Calculations on Al₄Ga₃SbAs₄P₂ in Imm2 with r2SCAN meta-GGA yield a cell volume per atom of 22.9 Å3/atom.

With r2SCAN meta-GGA, we obtain for Cr₂AgF₇ in Imma a G of 34 GPa and an elastic modulus (E) of 82 GPa.

With r2SCAN meta-GGA, we obtain for Zn₅OS₄ in P1 a G of 35 GPa and an elastic modulus (E) of 92 GPa.

With r2SCAN meta-GGA, we obtain for GaBa₃N₃ in C2/m a formation energy from the elements of -0.63 eV atom⁻¹.

With DFT (PBEsol), we obtain for LiTi20TaC12O11 in P31m a magnetic moment of 0.00 Bohr magnetons per atom.

With r2SCAN+U+rVV10, we obtain for the (100) surface of MnSbS2Br in C2/m a surface formation energy of 0.40 J/m2.

Calculations on Ca2Ta2O7 in Fd-3m with HSE06 hybrid DFT yield a magnetic moment of 0.00 Bohr magnetons per atom.

With r2SCAN+rVV10, we obtain for Ga₂SrS₄ in Fddd a G of 27 GPa and an elastic modulus (E) of 67 GPa.